{"compound": "Ba2CdTeO6", "space_group": "No. 87", "method": "r2SCAN+rVV10", "crystal density [g cm⁻³]": 6.99, "decomposition energy (negative if stable) [meV/atom]": -77, "cohesive energy (E_coh) [eV/atom]": 4.79}
{"compound": "Rb2Ba2Te3 (rubidium barium telluride)", "space_group": "No. 199", "method": "r2SCAN+rVV10", "crystal density [g cm⁻³]": 4.76, "decomposition energy (negative if stable) [meV/atom]": 38, "cohesive energy (E_coh) [eV/atom]": 3.63}
{"compound": "La2IrTa3O12 (lanthanum iridium tantalum oxide)", "space_group": "No. 162", "method": "r2SCANh", "crystal density [g cm⁻³]": 7.98, "decomposition energy (negative if stable) [meV/atom]": 66}
{"compound": "Cd2Zn2PSe2Br", "space_group": "P1", "method": "r2SCAN+rVV10", "crystal density [g cm⁻³]": 5.09, "decomposition energy (negative if stable) [meV/atom]": 34, "cohesive energy (E_coh) [eV/atom]": 2.68}
{"compound": "MgInO(PO4)", "space_group": "No. 62", "method": "r2SCAN+rVV10", "crystal density [g cm⁻³]": 4.33, "decomposition energy (negative if stable) [meV/atom]": 29, "cohesive energy (E_coh) [eV/atom]": 5.30}
{"compound": "CoAl3O6 (cobalt aluminum oxide)", "space_group": "No. 146", "system": "without spin polarization", "method": "DFT (r2SCAN)", "crystal density [g cm⁻³]": 4.61, "cohesive energy (E_coh) [eV/atom]": 6.05}
{"compound": "TiSnWO7", "space_group": "P21/c", "method": "r2SCAN+rVV10", "crystal density [g cm⁻³]": 6.77, "cohesive energy (E_coh) [eV/atom]": 6.15}
{"compound": "VO", "space_group": "Pm-3m", "method": "DFT (r2SCAN)", "crystal density [g cm⁻³]": 5.62, "cohesive energy (E_coh) [eV/atom]": 5.95, "D(EF) [per eV per atom]": 0.488, "expt.": "VO (Fm-3m): cohesive energy = 1195 kJ/mol (heats of formation); VO (rock-salt, Fm-3m): density = 5.758 g/cm³ (287 K)"}
{"compound": "Sc12ReCo2Si2Sb", "space_group": "No. 71", "method": "DFT (r2SCAN)", "crystal density [g cm⁻³]": 4.62, "decomposition energy (negative if stable) [meV/atom]": 10, "cohesive energy (E_coh) [eV/atom]": 4.77, "D(EF) [per eV per atom]": 0.41}
{"compound": "Ru3Ta7O20 (ruthenium tantalum oxide)", "space_group": "No. 65", "method": "DFT (r2SCAN)", "crystal density [g cm⁻³]": 9.08, "decomposition energy (negative if stable) [meV/atom]": 124, "cohesive energy (E_coh) [eV/atom]": 6.93, "D(EF) [per eV per atom]": 0.08}
{"compound": "Y8W11O46 (yttrium tungsten oxide)", "space_group": "No. 3", "method": "r2SCAN+U", "crystal density [g cm⁻³]": 6.23}
{"compound": "TlBO2", "space_group": "No. 148", "method": "DFT (r2SCAN)", "crystal density [g cm⁻³]": 6.03, "cohesive energy (E_coh) [eV/atom]": 5.41}
{"compound": "La2BC", "space_group": "No. 84", "method": "DFT (r2SCAN)", "crystal density [g cm⁻³]": 5.15, "cohesive energy (E_coh) [eV/atom]": 5.77, "D(EF) [per eV per atom]": 0.695}
{"compound": "NaCuO2 (sodium copper oxide)", "space_group": "No. 12", "method": "r2SCAN+U+rVV10", "crystal density [g cm⁻³]": 4.55, "decomposition energy (negative if stable) [meV/atom]": 25}
{"compound": "SiNF", "space_group": "No. 164", "method": "vdW-DF-cx", "crystal density [g cm⁻³]": 2.82, "decomposition energy (negative if stable) [meV/atom]": 123}
{"compound": "Li3GaN2 (lithium gallium nitride)", "space_group": "No. 206", "method": "DFT (r2SCAN)", "crystal density [g cm⁻³]": 3.61, "decomposition energy (negative if stable) [meV/atom]": -149, "cohesive energy (E_coh) [eV/atom]": 3.52, "expt.": "density = 3.35 g/cm³ (powder)"}
{"compound": "Ti4MoN4", "space_group": "I4/m", "method": "DFT (r2SCAN)", "crystal density [g cm⁻³]": 6.10, "decomposition energy (negative if stable) [meV/atom]": 98, "cohesive energy (E_coh) [eV/atom]": 6.46, "D(EF) [per eV per atom]": 0.29}
{"compound": "Ga6Se7 (gallium selenide)", "space_group": "No. 156", "method": "r2SCAN+rVV10", "crystal density [g cm⁻³]": 5.13, "cohesive energy (E_coh) [eV/atom]": 3.49}
{"compound": "Sc5Se6S2", "space_group": "R-3m", "method": "r2SCAN+rVV10", "crystal density [g cm⁻³]": 4.13, "decomposition energy (negative if stable) [meV/atom]": 104, "cohesive energy (E_coh) [eV/atom]": 5.20, "D(EF) [per eV per atom]": 0.36}
{"compound": "MgTe (magnesium telluride)", "space_group": "No. 129", "method": "r2SCAN+rVV10", "crystal density [g cm⁻³]": 4.01, "decomposition energy (negative if stable) [meV/atom]": 96, "cohesive energy (E_coh) [eV/atom]": 3.09, "expt.": "MgTe (phase not stated): cohesive energy = 2.86 eV per atom (four-coordinate structure); MgTe (wurtzite, P63mc): density = 3.85 g/cm³"}
{"compound": "CaCoRuSi2", "space_group": "I-4m2", "method": "DFT (r2SCAN)", "crystal density [g cm⁻³]": 5.35, "decomposition energy (negative if stable) [meV/atom]": 12, "cohesive energy (E_coh) [eV/atom]": 5.14, "D(EF) [per eV per atom]": 0.55}
{"compound": "Cs3AgTe (cesium silver telluride)", "space_group": "No. 62", "method": "r2SCAN+rVV10", "crystal density [g cm⁻³]": 4.15, "decomposition energy (negative if stable) [meV/atom]": 113, "cohesive energy (E_coh) [eV/atom]": 2.24}
{"compound": "LiMg2InTe4", "space_group": "Pmn21", "method": "r2SCAN+rVV10", "crystal density [g cm⁻³]": 4.26, "decomposition energy (negative if stable) [meV/atom]": 5, "cohesive energy (E_coh) [eV/atom]": 3.12}
{"compound": "Li4Bi3SbSe8", "space_group": "No. 156", "method": "r2SCAN+rVV10", "crystal density [g cm⁻³]": 5.64, "decomposition energy (negative if stable) [meV/atom]": 25, "cohesive energy (E_coh) [eV/atom]": 3.17}
{"compound": "CoRuAlSi (cobalt ruthenium aluminum silicide)", "space_group": "No. 51", "method": "DFT (r2SCAN)", "crystal density [g cm⁻³]": 7.54, "decomposition energy (negative if stable) [meV/atom]": 23, "cohesive energy (E_coh) [eV/atom]": 5.44, "D(EF) [per eV per atom]": 0.22}
{"compound": "LiSiB6", "space_group": "No. 64", "method": "DFT (r2SCAN)", "crystal density [g cm⁻³]": 2.35, "cohesive energy (E_coh) [eV/atom]": 5.65}
{"compound": "MgZn3TeS3", "space_group": "No. 8", "method": "r2SCAN+rVV10", "crystal density [g cm⁻³]": 4.16, "decomposition energy (negative if stable) [meV/atom]": 73, "cohesive energy (E_coh) [eV/atom]": 3.30}
{"compound": "alpha-NaVO3", "space_group": "C2/c", "method": "r2SCAN+U", "crystal density [g cm⁻³]": 2.92, "expt.": "density = 2.91 g/cm³ (α, monoclinic, single crystal, directly measured)"}
{"compound": "Cs-K-Cu-Ag compound Cs2KCu44Ag6", "space_group": "No. 143", "method": "DFT (r2SCAN)", "crystal density [g cm⁻³]": 7.01, "decomposition energy (negative if stable) [meV/atom]": 36, "cohesive energy (E_coh) [eV/atom]": 3.56, "D(EF) [per eV per atom]": 0.32}
{"compound": "GaAl(BO3)2", "space_group": "P2/c", "method": "DFT (r2SCAN)", "crystal density [g cm⁻³]": 4.31, "decomposition energy (negative if stable) [meV/atom]": 5, "cohesive energy (E_coh) [eV/atom]": 6.20}
{"compound": "WN2 (tungsten nitride)", "space_group": "No. 227", "method": "DFT (r2SCAN)", "crystal density [g cm⁻³]": 4.57, "cohesive energy (E_coh) [eV/atom]": 6.14, "expt.": "WN2 (phase not stated): density = 7.7 g/cm³ (298 K)"}
{"compound": "γ′-Co4N", "method": "DFT (r2SCAN)", "crystal density [g cm⁻³]": 8.16, "decomposition energy (negative if stable) [meV/atom]": 94, "cohesive energy (E_coh) [eV/atom]": 4.65, "D(EF) [per eV per atom]": 0.98}